Computed values

Task: estimate the r²SCAN+SOC result for Ta-site Nb (Nb_Ta) in tetragonal Ta₄Mo₅ (space group #139) (1 in 12) (remark: doubtful: it includes the strain energy of another functional's geometry).
Answer: energy of substitution 0.08 eV

Q: What does HISS give for a (001) slab of orthorhombic Sc₂Pd₂Ga (space group #71) (11.5 Å film) (remark: doubtful: it includes the strain energy of another functional's geometry)?
A: The surface energy σ is 1.43 J/m².

Q: What does PBEsol give for a neutral U monovacancy (V_U) in tetragonal UMn₄P₂ (space group #136) (28-atom cell) (remark: doubtful)?
A: The average outward displacement of the defect's nearest neighbors is -0.051 Å and the maximum change in position of a host atom is 0.190 Å.

Task: estimate the r2SCAN result for a neutral Se monovacancy (V_Se) (site 6 of 6) in a sheet of Hf₃ZrS₂Se₆ (36-atom cell, from the pure elements) (remark: doubtful).
Answer: formation energy E_f 3.53 eV

Q: What does HSE06 give for a (10-11) slab of rhombohedral V₂WMo₂ (space group #166) (10.8 Å film)?
A: The density of states N(E) averaged over approximately E_F ± 0.2 eV is 0.559 states/eV per atom.

Q: What does EAM (force field) give for tetragonal Co₂Ni (space group #141)?
A: The mean atomic volume is 11.1 Å3/atom.

Q: What does LDA give for Ga-site In (In_Ga) (site 1 of 4) in rhombohedral ordered GaP₀.₂₅Sb₀.₇₅ (space group #160) (1 in 16)?
A: The density of states N(E) averaged over approximately E_F ± 0.4 eV is 0.070 states/eV per atom.

Task: estimate the PBEsol result for S-site P (P_S) in rhombohedral Ca₂BiS (space group #166) (1 in 7).
Answer: density of states N(E) averaged over approximately E_F ± 0.4 eV 0.190 states/eV per atom

Q: What does HSE06 give for a (110) slab of tetragonal ScHfP₂ (space group #141) (5.5 Å film)?
A: The density of states N(E) averaged over approximately E_F ± 0.2 eV is 0.311 states/eV per atom.

Q: What does HSE06 give for a (101) slab of tetragonal Nb₄ZnSi (space group #124) (5.9 Å film)?
A: The density of states N(E) averaged over approximately E_F ± 0.2 eV is 0.576 states/eV per atom.

Q: What does PBEsol give for a (001) slab of monoclinic NbPt₂Pd₆ (space group #12) (5.9 Å film)?
A: The surface energy σ is 1.79 J/m².

Q: What does HSE06 give for a (010) slab of monoclinic Sc₄CN (space group #12) (9.7 Å film)?
A: The density of states N(E) averaged over approximately E_F ± 0.2 eV is 0.485 states/eV per atom.